First-principles data

crystal	system	method	remark	result
a parallel bilayer of MoSi2N4 in AbBcBbA BcCaCcB stacking	sites lettered from the bottom, anions in capitals, in an applied vertical field D/ε0, positive upward, atoms held fixed, steps are vacuum above minus below, without the applied field's own drop	rev-vdW-DF2	not checked against measurements	ΔV at D/ε_0 = -2 V/nm -2997.5 mV; ΔV at D/ε_0 = -1 V/nm -1430.8 mV; ΔV at D/ε_0 = -0.4 V/nm -490.9 mV; ΔV at D/ε_0 = 0 V/nm 135.7 mV; ΔV at D/ε_0 = 0.4 V/nm 762.3 mV; ΔV at D/ε_0 = 1 V/nm 1702.3 mV
a parallel bilayer of MoS2 in AbA BcB stacking	sites lettered from the bottom, anions in capitals, in an applied vertical field D/ε0, positive upward, atoms held fixed, steps are vacuum above minus below, without the applied field's own drop	r2SCAN+rVV10	not checked against measurements	ΔV at D/ε_0 = -2 V/nm -2100.1 mV; ΔV at D/ε_0 = -1 V/nm -1077.2 mV; ΔV at D/ε_0 = -0.4 V/nm -463.5 mV; ΔV at D/ε_0 = 0 V/nm -54.3 mV; ΔV at D/ε_0 = 0.4 V/nm 354.9 mV; ΔV at D/ε_0 = 1 V/nm 968.4 mV
an antiparallel bilayer of MoSe2 on WSe2 in AbA BaB stacking	sites lettered from the bottom, anions in capitals, strained to a common lattice, in an applied vertical field D/ε0, positive upward, atoms held fixed, steps are vacuum above minus below, without the applied field's own drop	rev-vdW-DF2	not checked against measurements	ΔV at D/ε_0 = -2 V/nm -2310.8 mV; ΔV at D/ε_0 = -1 V/nm -1175.1 mV; ΔV at D/ε_0 = -0.4 V/nm -493.5 mV; ΔV at D/ε_0 = 0 V/nm -39.7 mV; ΔV at D/ε_0 = 0.4 V/nm 414.3 mV; ΔV at D/ε_0 = 1 V/nm 1095.4 mV
few-layer WSe₂ (N = 3, stacking order AbA BcB AbA)	stacking written from the bottom layer up, anion sites capitalized, field D/ε0 applied normal to the layers, positive toward the top, no relaxation in the field, top vacuum referenced to bottom vacuum after subtracting the applied potential ramp	rev-vdW-DF2	not checked against measurements	ΔV at D/ε_0 = -2 V/nm -3402.2 mV; ΔV at D/ε_0 = -1 V/nm -1700.8 mV; ΔV at D/ε_0 = -0.4 V/nm -680.4 mV; ΔV at D/ε_0 = 0 V/nm 0.0 mV; ΔV at D/ε_0 = 0.4 V/nm 680.4 mV; ΔV at D/ε_0 = 1 V/nm 1700.8 mV
bilayer HfS₂ stacked AbC AcB with one layer rotated in plane by 180°	stacking written from the bottom layer up, anion sites capitalized, field D/ε0 applied normal to the layers, positive toward the top, no relaxation in the field, top vacuum referenced to bottom vacuum after subtracting the applied potential ramp	DFT-LDA	not checked against measurements	ΔV at D/ε_0 = -2 V/nm -1837.2 mV; ΔV at D/ε_0 = -1 V/nm -883.5 mV; ΔV at D/ε_0 = -0.4 V/nm -311.3 mV; ΔV at D/ε_0 = 0 V/nm 70.1 mV; ΔV at D/ε_0 = 0.4 V/nm 451.7 mV; ΔV at D/ε_0 = 1 V/nm 1024.0 mV
a parallel bilayer of WSi2N4 in AbBcBbA BcCaCcB stacking	sites lettered from the bottom, anions in capitals, in an applied vertical field D/ε0, positive upward, atoms held fixed, steps are vacuum above minus below, without the applied field's own drop	HSE06 on r2SCAN+rVV10 geometries	not checked against measurements	ΔV at D/ε_0 = -2 V/nm -2899.5 mV; ΔV at D/ε_0 = 0 V/nm 129.3 mV; ΔV at D/ε_0 = 2 V/nm 3158.7 mV
bilayer PtS₂ stacked AbC AcB with one layer rotated in plane by 180°	stacking written from the bottom layer up, anion sites capitalized, field D/ε0 applied normal to the layers, positive toward the top, no relaxation in the field, top vacuum referenced to bottom vacuum after subtracting the applied potential ramp	r2SCAN+rVV10	not checked against measurements	ΔV at D/ε_0 = -2 V/nm -1728.1 mV; ΔV at D/ε_0 = -1 V/nm -816.0 mV; ΔV at D/ε_0 = -0.4 V/nm -269.0 mV; ΔV at D/ε_0 = 0 V/nm 95.7 mV; ΔV at D/ε_0 = 0.4 V/nm 460.3 mV; ΔV at D/ε_0 = 1 V/nm 1007.3 mV
few-layer WS₂ (N = 3, stacking order AbA BcB AbA)	stacking written from the bottom layer up, anion sites capitalized, field D/ε0 applied normal to the layers, positive toward the top, no relaxation in the field, top vacuum referenced to bottom vacuum after subtracting the applied potential ramp	HSE06 on r2SCAN+rVV10 geometries	not checked against measurements	ΔV at D/ε_0 = -2 V/nm -3024.5 mV; ΔV at D/ε_0 = 0 V/nm 0.0 mV; ΔV at D/ε_0 = 2 V/nm 3024.5 mV
α-In2Se3-type monolayer of In2Se3 in its polar form	the polar form is taken with its fourfold metal below and sixfold above, in an applied vertical field D/ε0, positive upward, atoms held fixed, steps are vacuum above minus below, without the applied field's own drop	HSE06 on r2SCAN+rVV10 geometries	not checked against measurements	ΔV at D/ε_0 = -2 V/nm -3063.8 mV; ΔV at D/ε_0 = 0 V/nm -1395.9 mV; ΔV at D/ε_0 = 2 V/nm 272.3 mV
3-layer stack of BN in Ab Bc Ab stacking	stacking written from the bottom layer up, anion sites capitalized, field D/ε0 applied normal to the layers, positive toward the top, no relaxation in the field, top vacuum referenced to bottom vacuum after subtracting the applied potential ramp	HSE06 on r2SCAN+rVV10 geometries	not checked against measurements	ΔV at D/ε_0 = -2 V/nm -1210.4 mV; ΔV at D/ε_0 = 0 V/nm 0.0 mV; ΔV at D/ε_0 = 2 V/nm 1210.4 mV
AbA-CaC-AbA polytype of 3-layer MoSe₂	stacking written from the bottom layer up, anion sites capitalized, field D/ε0 applied normal to the layers, positive toward the top, no relaxation in the field, top vacuum referenced to bottom vacuum after subtracting the applied potential ramp	HSE06 on r2SCAN+rVV10 geometries	not checked against measurements	ΔV at D/ε_0 = -2 V/nm -3318.5 mV; ΔV at D/ε_0 = 0 V/nm 0.0 mV; ΔV at D/ε_0 = 2 V/nm 3318.3 mV
a 3-layer stack of InSe in AbbA BccB CaaC stacking	sites lettered from the bottom, anions in capitals, in an applied vertical field D/ε0, positive upward, atoms held fixed, steps are vacuum above minus below, without the applied field's own drop	DFT-LDA	not checked against measurements	ΔV at D/ε_0 = -2 V/nm -4407.4 mV; ΔV at D/ε_0 = -1 V/nm -2215.7 mV; ΔV at D/ε_0 = -0.4 V/nm -901.2 mV; ΔV at D/ε_0 = 0 V/nm -25.0 mV; ΔV at D/ε_0 = 0.4 V/nm 851.2 mV; ΔV at D/ε_0 = 1 V/nm 2165.6 mV